{"compound": "β-Si3N4", "system": "C_N–H_i, charge -1, spin 1/2, on the N site with 3 Si at a mean 1.74 Å, about Cs symmetry, nucleus: N with 3 Si at 1.71 to 1.74 Å, 1.74 Å from the atom with the most spin, mean of 2 alike, the higher in isotropic coupling's size of 2 such", "method": "DD-PBE0 on HSE06 geometries", "remark": "this charge is never the stable one", "isotropic hyperfine parameter A_iso of ¹⁴N [MHz]": 43.5, "¹⁴N dipolar HFCC A_dip (A∥ = A_iso + 2A_dip) [MHz]": 1.56, "¹⁴N NQCC [MHz]": -2.11, "spin-up minus spin-down electron count in the atom's Voronoi cell [electrons]": 0.066}
{"compound": "wurtzite GaN", "space_group": "P63mc", "system": "O_N–V_Ga, charge -1, spin 1/2, about C1 symmetry, nucleus: N with 3 Ga at 1.92 to 1.93 Å, with the most spin", "method": "DD-PBE0 on HSE06 geometries", "isotropic hyperfine parameter A_iso of ¹⁴N [MHz]": 33.9, "¹⁴N dipolar HFCC A_dip (A∥ = A_iso + 2A_dip) [MHz]": 37.3, "¹⁴N NQCC [MHz]": 3.90, "spin-up minus spin-down electron count in the atom's Voronoi cell [electrons]": 0.814}
{"compound": "wurtzite AlN", "space_group": "P63mc", "system": "Cl_N, charge -1, spin 1/2, about Cs symmetry, nucleus: N with 4 Al at 1.87 to 1.92 Å, 3.65 Å from the atom with the most spin, mean of 2 alike", "method": "PBEsol on HSE06 geometries", "isotropic hyperfine parameter A_iso of ¹⁴N [MHz]": 12.7, "¹⁴N dipolar HFCC A_dip (A∥ = A_iso + 2A_dip) [MHz]": 1.03, "¹⁴N NQCC [MHz]": 0.28, "spin-up minus spin-down electron count in the atom's Voronoi cell [electrons]": 0.029}
{"compound": "sinoite (Si2N2O)", "system": "V_N–H_i, charge -1, spin 1/2, about C1 symmetry, nucleus: N with 3 Si at 1.71 to 1.81 Å, 1.81 Å from the atom with the most spin", "method": "hybrid DFT (HSE06)", "remark": "this charge is never the stable one", "isotropic hyperfine parameter A_iso of ¹⁴N [MHz]": 38.2, "¹⁴N dipolar HFCC A_dip (A∥ = A_iso + 2A_dip) [MHz]": 2.25, "¹⁴N NQCC [MHz]": -2.24, "EFG asymmetry (Vxx − Vyy)/Vzz": 0.28, "spin-up minus spin-down electron count in the atom's Voronoi cell [electrons]": 0.060, "s contribution to the site's PAW-sphere spin magnetisation [electrons]": 0.012}